Computed values

Q: What does PBEsol give for Ag2In2SeS3 [C2]?
A: The shear modulus (Hill average) is 15.72 GPa, the Young's modulus (Hill average) is 43.38 GPa, the highest zone-centre vibration of the computed cell is 307.8 cm⁻¹, the energy of mixing from AgInSe2 and AgInS2 in the I-42d structure is 1.740 meV/atom, the Poisson's ratio (Hill average) is 0.379 and the longitudinal speed of sound in a polycrystal is 3.934 km/s.

Task: estimate the PBEsol result for tetragonal InSbSe₂ [P4/mmm].
Answer: shear modulus (Hill average) 18.36 GPa, Young's modulus (Hill average) 50.10 GPa, elastic constant C11 81.49 GPa, elastic constant C12 63.66 GPa, elastic constant C13 33.60 GPa and elastic constant C33 129.0 GPa

Q: What does SevenNet-0 (machine-learned potential) give for PdAl4Si [I41/amd]?
A: The shear modulus (Hill average) is 19.80 GPa, the Young's modulus (Hill average) is 55.70 GPa, the elastic constant C11 is 115.5 GPa, the elastic constant C12 is 91.67 GPa, the elastic constant C13 is 89.38 GPa and the elastic constant C33 is 124.0 GPa.

Task: estimate the PET-OMat-S (machine-learned potential) result for rhombohedral Sr₄P₂BrI [R-3m].
Answer: shear modulus (Hill average) 17.17 GPa, Young's modulus (Hill average) 42.87 GPa, elastic constant C11 58.81 GPa, elastic constant C12 16.04 GPa, elastic constant C13 16.50 GPa and elastic constant C33 42.36 GPa